SrMg5Y4 (space group P4/mmm), neutral Mg vacancy (site 3 of 3), 40-atom cell, from the pure elements; SCAN+rVV10 (remark: doubtful: it includes the strain energy of another functional's geometry); energy of formation 1.82 eV
MgSc2ZrO (space group P2/m), Se substituting for O, 1 in 6; DFT-r2SCAN; average DOS within approximately ±0.4 eV of the Fermi level 0.645 states/eV per atom
rhombohedral Ta₂CrFe₃ (space group R3̄m); mBEEF (remark: doubtful: it includes the strain energy of another functional's geometry); E_form -0.03 eV/atom
orthorhombic TaNb₂Mo₂Si₁₀ (space group Fmmm), neutral antisite Ta on the Nb sublattice (Ta_Nb), periodic cell with 45 atoms; DFT-r2SCAN; mean radial displacement of the defect's first coordination shell (positive outward) 0.001 Å; largest host-atom relaxation distance 0.005 Å
tetragonal Mg₂ScPd₃ (space group P4/mmm), neutral H interstitial (Hᵢ), relative to the pure elements, supercell of 24 atoms; r2SCAN+SOC; energy of formation -0.14 eV
tetragonal Ti₂WMn₃ (space group P4/mmm); DFT-r2SCAN (remark: doubtful: the average over energy may be far from the value at the Fermi level itself, and can even change the other way); average DOS within approximately ±0.4 eV of the Fermi level 0.524 states/eV per atom
tetragonal Pd₄CuAl₃ (110) surface (space group P4/mmm), film thickness 4.3 Å; DFT-HSE06; calculated bandgap energy 0.00 eV
rhombohedral La₈Ir₃Te₄Se (space group R3̄m), neutral native La interstitial (Laᵢ), relative to the pure elements, supercell of 32 atoms; DFT-PBEsol; energy of formation 2.54 eV